ZrO2:(Y,V) in the polar Pca2₁ phase, on 6.25% and 6.25% of cation sites respectively, stress-free, one quasi-random Zr28Y2V2O64 cell
functional: r2SCAN+rVV10
average Bader charge of Y: 2.25 e
average Bader charge of Zr: 2.69 e
average Bader charge of V: 2.36 e
average Bader charge of O: -1.32 e

monoclinic (P21/c) Hf0.5Zr0.5O2 with Y on 12.5% of the cation sites and Mo on 6.25% of the cation sites, stress-free, one quasi-random Hf13Zr13Y4Mo2O64 cell
functional: r2SCAN+rVV10
average Bader charge of Y: 2.24 e
average Bader charge of Hf: 2.72 e
average Bader charge of Zr: 2.68 e
average Bader charge of Mo: 2.85 e
average Bader charge of O: -1.33 e

Y-doped antipolar orthorhombic Pbca HfO2 with 12.5% Y on the cation sites and 3.12% charge-compensating O vacancies on the O sites, clamped to the polar phase's (111) plane at +2% biaxial strain, in its own lowest orientation, one quasi-random Hf28Y4O62 cell
functional: r2SCAN+rVV10
average Bader charge of Y: 2.25 e
average Bader charge of Hf: 2.73 e
average Bader charge of O: -1.38 e

HfO2:(Y,Ta) in the polar Pca2₁ phase, on 6.25% and 6.25% of cation sites respectively, clamped to the polar phase's (001) plane at 0% biaxial strain, in its own lowest orientation, one quasi-random Hf28Y2Ta2O64 cell
functional: r2SCAN+rVV10
average Bader charge of Y: 2.25 e
average Bader charge of Hf: 2.73 e
average Bader charge of Ta: 3.04 e
average Bader charge of O: -1.36 e